Crystal  Space group  Method  Electrons per atom (filled shells, Zr 4d)  Electrons per atom (filled shells, I 5p)  Band centre from the valence band top (filled shells, I 5p) [eV]
ZrI₅  P1̄, no. 2  r2SCAN+rVV10  2.7  5.2  -1.77